With r²SCAN+rVV10, we obtain for a bilayer of PtSSe (S-Pt-Se from the bottom) on SnS2 midway between AbC AcB and AbC BaC stacking (sites lettered from the bottom, anions in capitals, strained to a common lattice) (remark: not checked against measurements) an energy relative to AbC AcB stacking of 17.40 meV per unit cell, an interlayer spacing between the facing atomic planes of 3.110 Å and an electrostatic potential step (vacuum above minus below) of 625.5 mV.